formula  functional  remark  result
film of cubic SiGe (110) on cubic CdSe (110)  r2SCAN+rVV10  -  work of separation 1.03 J/m²; shortest distance across 2.32 Å
Ni (001)/rutile-structured TiO$_2$ (100) stack  r2SCAN+rVV10  -  spacing 1.46 Å
I41/amd Sn(110) on P6322 CaTa4O11(10-12)  r2SCAN+rVV10  -  shortest distance across 2.16 Å; interface dipole 0.55 eV
cubic Ag$_3$PO$_4$ (100)/tetragonal ZrO$_2$ (001) heterojunction  r2SCAN+rVV10 with HSE06 band edges  -  valence offset (film less substrate) 1.51 eV; conduction offset (film less substrate) -2.42 eV
monoclinic Lu$_2$SiO$_5$ (11-1)/tetragonal Ba$_4$As$_2$O (101) heterojunction  r2SCAN+rVV10 with HSE06 band edges  -  valence offset (film less substrate) -3.66 eV; conduction offset (film less substrate) 1.72 eV
Bi (0001)/rutile-structured SiO$_2$ (110) stack  r2SCAN+rVV10 with HSE06 band edges  -  electron barrier 2.88 eV
P63/mcm Zr5Si3(10-10) on P42/ncm AuBr(001)  r2SCAN+rVV10 with HSE06 band edges  this method failed a lab check: a barrier's change between two metals on one substrate  electron barrier 2.21 eV; hole barrier 0.30 eV
film of fcc Cu (110) on cubic TiCoSb (110)  r2SCAN+rVV10  this method failed a lab check: work of separation  work of separation 2.63 J/m²
P63/mmc Be(0001) on F-43m CdS(110)  r2SCAN+rVV10  this method failed a lab check: work of separation  work of separation 0.78 J/m²
anti-Ruddlesden-Popper Ca$_4$P$_2$O (001)/sillenite Bi$_{12}$SiO$_{20}$ (100) heterojunction  r2SCAN+rVV10 with HSE06 band edges  -  valence offset (film less substrate) 1.75 eV
tetragonal Ni$_3$P (100) deposited on cubic RbCaF$_3$ (100)  r2SCAN+rVV10 with HSE06 band edges  this method failed a lab check: a barrier's change between two metals on one substrate  electron barrier 3.37 eV; hole barrier 5.35 eV
Fm-3m YH2(111) on R-3c Al2O3(0001)  r2SCAN+rVV10 with HSE06 band edges  this method failed a lab check: a barrier's change between two metals on one substrate  electron barrier 3.82 eV; hole barrier 4.38 eV